Computed values

crystal, case, functional, remark, effective coordination number of Mg, largest displacement of Mg from its ideal site [Å], largest displacement of O from its ideal site [Å]
rocksalt MgO with 4 Y_Mg and 2 V_Mg per 16 f.u., "lowest arrangement found, stress-free, space group C2", r2SCAN+rVV10, not checked against measurements, 5.5, 0.12, 0.38